Simulation summary

ferroelectric Pca21-phase Hf₀.₅Zr₀.₅O₂ with uncompensated V_O (3.12% of O sites) ((111) film, +2% epitaxial strain, one Hf₁₆Zr₁₆O₆₂ SQS supercell) was studied in r2SCAN+rVV10 (remark: not checked against measurements), where its tr(ε^S)/3 (static, relative) equals 25.2, its ε_zz^S (static, z along the film normal) equals 23.6, its mean optical dielectric constant equals 5.28, its static relative permittivity ε_r along the long axis a at constant strain equals 21.6, its ε_22^S (static) equals 27.2 and its low-frequency dielectric constant along [001], the polar axis, at constant strain equals 26.7. Within r2SCAN+rVV10, tetragonal (P42/nmc) Hf0.5Zr0.5O2 with Al on 12.5% of the cation sites and F on 6.25% of the anion sites (stress-free, one quasi-random Hf14Zr14Al4O60F4 cell) (remark: this method missed its lab check; the tetragonal cell is distorted, and is tetragonal only on average) is found to have a tr(ε^S)/3 (static, relative) of 35.0, a smallest principal component of the clamped static dielectric tensor of 18.2, a middle principal static relative permittivity at fixed strain of 40.2 and a maximum principal static dielectric constant, strain-clamped of 46.5. Within LDA, polar orthorhombic (Pca21) Hf0.5Zr0.5O2 with Ba on 3.12% of the cation sites and compensating vacancies on 1.56% of the O sites ((001) film at -3% biaxial strain, one quasi-random Zr16Hf15BaO63 cell) (remark: not checked against measurements) is found to have a tr(ε^S)/3 (static, relative) of 21.7, an ε_zz^S (static, z along the film normal) of 24.6, a mean optical dielectric constant of 5.35, a static relative permittivity ε_r along the long axis a at constant strain of 18.7, an ε_22^S (static) of 21.9 and a low-frequency dielectric constant along [001], the polar axis, at constant strain of 24.6. Within r2SCAN+rVV10, monoclinic ZrO₂, space group P21/c, with Ti substituted on 6.25% of the cation sublattice (coherent with the (001) plane of the polar phase at -1% biaxial strain, in its own most stable orientation, one SQS supercell (Zr₃₀Ti₂O₆₄)) (remark: not checked against measurements) is found to have a tr(ε^S)/3 (static, relative) of 20.6, a static κ normal to the film at fixed strain, long axis out-of-plane, 2-fold axis in-plane of 16.9, a mean optical dielectric constant of 5.03, a smallest principal component of the clamped static dielectric tensor of 16.4, a middle principal static relative permittivity at fixed strain of 22.2 and a maximum principal static dielectric constant, strain-clamped of 23.1. Within PBEsol, polar orthorhombic (Pca2_1) ZrO₂, Mo on 12.5% of cation sites, compensating cation vacancies on 6.25% of cation sites (unstressed, disorder represented by a single Zr₂₆Mo₄O₆₄ quasirandom cell) is found to have a tr(ε^S)/3 (static, relative) of 32.0, a static relative permittivity ε_r along the long axis a at constant strain of 24.3, an ε_22^S (static) of 33.7 and a low-frequency dielectric constant along [001], the polar axis, at constant strain of 38.0. monoclinic P21/c HfO₂ with 3.12% cation-site Be doping and 1.56% of O sites vacant for charge compensation (unstressed, disorder represented by a single Hf₃₁BeO₆₃ quasirandom cell) was studied in LDA, where its tr(ε^S)/3 (static, relative) equals 17.1, its smallest principal component of the clamped static dielectric tensor equals 14.1, its middle principal static relative permittivity at fixed strain equals 18.0 and its maximum principal static dielectric constant, strain-clamped equals 19.2. Within PBEsol, perovskite BaTiO3 ((001) film at -3% biaxial strain, space group P4mm, pseudocubic axes a ≤ b, single domain at 0 K and fixed strain) (remark: the same calculation in r2SCAN+rVV10 missed its lab check; the cell is polar, so this may be a frozen ferroelectric's response) is found to have an orientationally averaged static dielectric constant of 67.0, a through-thickness static relative permittivity of 20.7, an a-axis static dielectric constant of 90.2, a b-axis static dielectric constant of 90.2 and a static permittivity parallel to the c axis of 20.7. Within LDA, the polar Pca2₁ phase of Hf₀.₅Zr₀.₅O₂ with 6.25 cat.% Ge ((111) film, 0% epitaxial strain, one Hf₁₅Zr₁₅Ge₂O₆₄ SQS supercell) (remark: not checked against measurements) is found to have a tr(ε^S)/3 (static, relative) of 23.4, an ε_zz^S (static, z along the film normal) of 24.1, a mean optical dielectric constant of 5.29, a static relative permittivity ε_r along the long axis a at constant strain of 19.6, an ε_22^S (static) of 25.6 and a low-frequency dielectric constant along [001], the polar axis, at constant strain of 25.1.